Calculated properties

Q: What does HSE06 hybrid DFT give for a neutral bismuth vacancy in tetragonal EuBi2O4Br (P4/mmm, tetragonal) (32-atom simulation cell, with respect to the elemental phases) (remark: doubtful: it includes the strain energy of another functional's geometry)?
A: The energy of formation is 8.3 eV.